DFT results

BeCdSSe (11-20) surface (space group #156), 13.3 Å film by DFT-PBEsol => VBM depth below vacuum 5.22 eV
Sc4Ag2InAl (space group R-3m), (10-10) surface, 5.6 Å film by DFT-HSE06 (remark: doubtful: it includes the strain energy of another functional's geometry) => surface formation energy 1.35 J m-2
Ba2Au (100) surface (space group #140), 15.7 Å film by DFT-HSE06 => DOS near EF (about ±0.2 eV) 0.732 states/eV per atom
InSbSe (space group #8), 2D sheet, 1 layer by PBEsol+D3(BJ) (remark: doubtful) => VBM depth below vacuum 5.08 eV
Ag3CuF8 (space group #166), Au_Cu center, 1 in 4 by HISS => calculated largest eigenvalue gap in the neighborhood of the Fermi level 1.268 eV, calculated ε(lowest unoccupied) − ε(highest occupied) 0.049 eV, cell spin magnetic moment 0.000 μB, maximum site-projected spin moment 1.314 μB
L12 MnPt3 (space group Pm-3m), Bi substituting for Mn, 1 in 8 by DFT-r2SCAN (remark: doubtful) => DOS near EF (about ±0.4 eV) 0.669 states/eV per atom
Ga3AsSb2 (space group #25), V_Ga^{0} center (site 3 of 4), 24-atom cell by DFT-HSE06 => calculated ε(lowest unoccupied) − ε(highest occupied) 0.000 eV
Sr2PdGa3 (space group #187), H_i^{0} center, 24-atom cell by MGGAC => DOS near EF (about ±0.4 eV) 0.486 states/eV per atom